Computed values

tetragonal CuGa$_2$AsS$_2$ (I$\bar{4}$m2, #119) was studied in r2SCAN, where its average on-site harmonic force constant for copper equals 59 N/m, its average on-site harmonic force constant for gallium equals 164 N/m, its average on-site harmonic force constant for arsenic equals 206 N/m and its average on-site harmonic force constant for sulfur equals 146 N/m.
Within r2SCAN, SrRuVO6 (P3) is found to have an average on-site harmonic force constant for strontium of 93 N/m, an average on-site harmonic force constant for ruthenium of 572 N/m, an average on-site harmonic force constant for vanadium of 413 N/m and an average on-site harmonic force constant for oxygen of 215 N/m.
monoclinic PtSnSe$_4$ (C2/m, #12) was studied in r2SCAN+rVV10, where its average on-site harmonic force constant for platinum equals 293 N/m, its average on-site harmonic force constant for tin equals 159 N/m and its average on-site harmonic force constant for selenium equals 132 N/m.
Within r2SCAN, orthorhombic K$_5$ScO$_4$ (Pmmn, #59) is found to have an average on-site harmonic force constant for potassium of 50 N/m, an average on-site harmonic force constant for scandium of 332 N/m and an average on-site harmonic force constant for oxygen of 111 N/m.
delta-BiB$_3$O$_6$ was studied in r2SCAN, where its average on-site harmonic force constant for bismuth equals 167 N/m, its average on-site harmonic force constant for boron equals 496 N/m and its average on-site harmonic force constant for oxygen equals 386 N/m.
stumpflite (PtSb) was studied in r2SCAN, where its average on-site harmonic force constant for platinum equals 111 N/m and its average on-site harmonic force constant for antimony equals 118 N/m.
orthorhombic RhSbS (Pca2$_1$, #29) was studied in r2SCAN, where its average on-site harmonic force constant for rhodium equals 232 N/m, its average on-site harmonic force constant for antimony equals 216 N/m and its average on-site harmonic force constant for sulfur equals 168 N/m.
half-Heusler HfCoSb was studied in r2SCAN, where its average on-site harmonic force constant for hafnium equals 206 N/m, its average on-site harmonic force constant for cobalt equals 182 N/m and its average on-site harmonic force constant for antimony equals 206 N/m.
Within r2SCAN, rhombohedral ZnAlAsSe (R3m, #160) is found to have an average on-site harmonic force constant for zinc of 96 N/m, an average on-site harmonic force constant for aluminum of 165 N/m, an average on-site harmonic force constant for arsenic of 181 N/m and an average on-site harmonic force constant for selenium of 137 N/m.
Within r2SCAN+rVV10, triclinic C$_{18}$H$_{20}$CoN$_4$O$_6$ (P$\bar{1}$, #2) is found to have an average on-site harmonic force constant for nitrogen of 741 N/m, an average on-site harmonic force constant for hydrogen of 235 N/m, an average on-site harmonic force constant for cobalt of 191 N/m, an average on-site harmonic force constant for carbon of 811 N/m and an average on-site harmonic force constant for oxygen of 452 N/m.
PbS (P63mc) was studied in r2SCAN+rVV10, where its average on-site harmonic force constant for lead equals 60 N/m and its average on-site harmonic force constant for sulfur equals 57 N/m.
monoclinic Mg$_2$Pt$_3$O$_8$ (C2/m, #12) was studied in r2SCAN, where its average on-site harmonic force constant for magnesium equals 142 N/m, its average on-site harmonic force constant for platinum equals 712 N/m and its average on-site harmonic force constant for oxygen equals 256 N/m.